Calculated properties

tetragonal Cs₃RbTeHI [I4mm] | PBEsol+D3(BJ) | energy of mixing from Cs4TeHI and Rb4TeHI in the I4mm structure: 16.99 meV/atom